Computed values

[DFT (LDA)] Cs6OTeS [P3m1, no. 156] (remark: doubtful: it includes the strain energy of another functional's geometry): E_mix (ref. Cs6OTe2 and Cs6OS2, both P-3m1) = 13.03 meV per atom